ZnIn2S4 (Imma)
functional: PBE
net spin moment: 0.00 μB per atom

triclinic MoNaO<sub>6</sub>Si<sub>2</sub> (P-1)
functional: r2SCAN
density ρ: 4.09 g/cc
energy relative to competing phases: 10 meV/atom
atomisation energy per atom: 5.91 eV atom⁻¹

hexagonal AuCdY (P-62m)
functional: r2SCAN
density ρ: 9.77 g/cc
energy relative to competing phases: -43 meV/atom
atomisation energy per atom: 3.61 eV atom⁻¹
N(E<sub>F</sub>): 0.71 per eV per atom

orthorhombic CdCuO<sub>4</sub>V (Cmcm)
functional: r2SCAN
density ρ: 5.53 g/cc
energy relative to competing phases: 26 meV/atom
atomisation energy per atom: 4.79 eV atom⁻¹

orthorhombic Cl<sub>4</sub>Cu<sub>2</sub>Zn (Pmn2<sub>1</sub>)
functional: r2SCAN
volume per atom: 21.7 Å³ per atom

orthorhombic NOBr (nitrosyl bromide) (Pnma)
functional: an optimally tuned hybrid with spin-orbit coupling
calculated E<sub>gap</sub>: 3.97 eV

Ac2AlTiO6 (Cmmm)
functional: r2SCAN+U
net spin moment: 0.00 μB per atom

orthorhombic As<sub>3</sub>CrO<sub>6</sub> (Ima2)
functional: r2SCAN+U
density ρ: 4.39 g/cc
energy relative to competing phases: 58 meV/atom

orthorhombic Cl<sub>6</sub>MgNi<sub>2</sub> (Fdd2), transition: Curie
functional: r2SCAN+U fit to orders
Curie–Weiss temperature Θ<sub>CW</sub> from exchange parameters fitted to magnetic orderings: 32 K

cubic HfMnO<sub>6</sub>Pb<sub>2</sub> (Fm-3m)
functional: r2SCAN
net magnetization: 0.00 T

hexagonal CFeSc (P-62m)
functional: PBE
density ρ: 5.81 g/cc
energy relative to competing phases: 134 meV/atom
atomisation energy per atom: 5.86 eV atom⁻¹
N(E<sub>F</sub>): 0.49 per eV per atom

tetragonal N<sub>4</sub>OsTh<sub>2</sub> (I4/mmm)
functional: r2SCAN
density ρ: 11.37 g/cc
energy relative to competing phases: 22 meV/atom
atomisation energy per atom: 6.78 eV atom⁻¹
N(E<sub>F</sub>): 0.33 per eV per atom